Simulation summary

We ran LC-ωPBE-D3(BJ)/SMD//B3LYP-D4 on H3PO4-induced splitting of AlF2(H2O)-NHAl(OH)2(H2O) (AlN model cluster) at its Al–N bond under aqueous conditions (extra explicit waters: 3, etchant: 1 M, path: new group binds to the metal first) (remark: this method missed its lab check; the change with temperature is unreliable; rough, as its top isn't a saddle; the metal has fewer neighbors than in many solids, so may react far more easily than its film; the metal may hold too few waters; ωB97M-V's barriers on metals are below measured ones; forms with a further bridge, which can be much lower, were left out) and found that its log10 of the reaction rate per bond in 1/s from the Eyring equation at 80 °C with 1 M etchant is 4.3 and its log10 of the reaction rate per bond in 1/s from the Eyring equation at 160 °C with 1 M etchant is 6.2. When aqueous-phase HF attack cleaving the Hf–N linkage of the HfF3-NHHf(OH)3 cluster representing an oxidized hafnium nitride surface (extra explicit waters: 3, etchant: 1 M, path: new group binds to the metal first) is calculated with PBE0-D3(BJ)/SMD//B3LYP-D4 (remark: this method missed its lab check; the change with temperature is unreliable; the metal has fewer neighbors than in many solids, so may react far more easily than its film; the metal may hold too few waters; ωB97M-V's barriers on metals are below measured ones; forms with a further bridge, which can be much lower, were left out), the log10 of the reaction rate per bond in 1/s from the Eyring equation at 80 °C with 1 M etchant is 3.4. When the aqueous cleavage of the Si-Si bond of SiH(NH2)2-SiH3 (a cluster model of silicon-rich nitride) by HF (extra explicit waters: 3, etchant: 1 M, mechanism: associative) is calculated with PBE0-D3(BJ)/SMD//B3LYP-D4 (remark: this method missed its lab check; the change with temperature is unreliable; probably overstates the barrier, as another protonated group would leave first), the log10 of the reaction rate per bond in 1/s from the Eyring equation at 80 °C with 1 M etchant is 4.1. We ran r2SCAN-D4/SMD//B3LYP-D4 on wet-etch cleavage of the Hf–O bond of Hf(OH)3–OZr(OH)3 (doped/mixed HfO2 cluster model) by HF2⁻(aq) (extra explicit waters: 3, etchant: 1 M, path: new group binds to the metal first) (remark: this method missed its lab check; the change with temperature is unreliable; the metal has fewer neighbors than in many solids, so may react far more easily than its film; the metal may hold too few waters; ωB97M-V's barriers on metals are below measured ones; forms with a further bridge, which can be much lower, were left out) and found that its log10 of the reaction rate per bond in 1/s from the Eyring equation at 80 °C with 1 M etchant is 5.5. When Si–N bond scission by aqueous HF/H3PO4 in the SiN_x model cluster Si(NH2)3-NH2 (3 more waters included explicitly, 1 mol dm⁻³ etchant with its components already associated, proceeds associatively) is calculated with r2SCAN-D4/SMD//B3LYP-D4 (remark: this method missed its lab check; the change with temperature is unreliable; another of the molecules may react from a side branch more easily; ωB97M-V's Si-N barriers are far below those from measured etch rates), the common logarithm of the transition-state theory (TST) rate per bond per second with 1 molar pre-associated etchant at 80 °C is 7.1 and the common logarithm of the transition-state theory (TST) rate per bond per second with 1 molar pre-associated etchant at 160 °C is 8.2. We ran r2SCAN-D4/SMD//B3LYP-D4 on the aqueous cleavage of the Si-O bond of Si(OH)2-O in the ring Si(OH)2O(SiH2O) (a cluster model of strained SiO2) by HO2⁻ (keeping its O-O bond) (3 further explicit waters, etchant at 1 mol/L, associative path) (remark: this method missed its lab check; the change with temperature is unreliable; another of the molecules may react from a side branch more easily) and found that its log10 of the reaction rate per bond in 1/s from the Eyring equation at 80 °C with 1 M etchant is 8.2. When the reaction of the OH⁻ ion with Ge(GeH3)(SiH3)2-H (a cluster model of SiGe) in water that breaks the Ge-H bond (explicit solvation by 3 extra waters, 1 molar etchant, direct channel, not via an adduct) is calculated with LC-ωPBE-D3(BJ)/SMD//B3LYP-D4 (remark: this method missed its lab check; the change with temperature is unreliable; ωB97M-V's barriers for Ge and SiGe are far above those from measured etch rates), the log10 of the reaction rate per bond in 1/s from the Eyring equation at 80 °C with 1 M etchant is -8.9. When HF2⁻-mediated cleavage of the Si-O bond of Si(OH)F2-OH in water (extra explicit waters: 3, etchant: 1 M, mechanism: associative) is calculated with r2SCAN-D4/SMD//B3LYP-D4 (remark: this method missed its lab check; the change with temperature is unreliable), the log10 of the reaction rate per bond in 1/s from the Eyring equation at 80 °C with 1 M etchant is 9.1. When Ge–Si bond scission in aqueous GeH2(OH)-SiH3, a molecular model of SiGe, by H2O with the aid of NH3 (explicit solvation by 3 extra waters, 1 molar etchant, direct channel, not via an adduct) is calculated with r2SCAN-D4/SMD//B3LYP-D4 (remark: this method missed its lab check; the change with temperature is unreliable; ωB97M-V's barriers for Ge and SiGe are far above those from measured etch rates), the log10 of the reaction rate per bond in 1/s from the Eyring equation at 80 °C with 1 M etchant is -6.7. We ran ωB97M-V/C-PCM//B3LYP-D4 on the aqueous cleavage of the Si-O bond of Si(OH)-O at a corner of the cube Si8O12, whose other corners bear H (a cluster model of SiO2) by HF with H3O⁺ (3 more waters included explicitly, 1 mol dm⁻³ etchant with its components already associated, proceeds associatively) (remark: this method missed its lab check; the change with temperature is unreliable) and found that its common logarithm of the transition-state theory (TST) rate per bond per second with 1 molar pre-associated etchant at 80 °C is -1.5. When the reaction in water in which H2O2 oxidizes the Si–H bond of SiH(SiH3)2–H (a molecular model of silicon) (one-step oxidation at an etchant concentration of 1 mol/L, without further explicit waters) is calculated with LC-ωPBE-D3(BJ)/SMD//B3LYP-D4 (remark: this method missed its lab check; the change with temperature is unreliable), the log10 of the reaction rate per bond in 1/s from the Eyring equation at 80 °C with 1 M etchant is -16.1. When the splitting of GeF3-OGe(OH)3 (GeO2 model cluster) at the Ge–O bond by H2O2 (its O–O bond remaining unbroken) under aqueous conditions (extra explicit waters: 3, etchant: 1 M, mechanism: associative) is calculated with r2SCAN-D4/SMD//B3LYP-D4 (remark: this method missed its lab check; the change with temperature is unreliable), the log10 of the reaction rate per bond in 1/s from the Eyring equation at 80 °C with 1 M etchant is 6.5.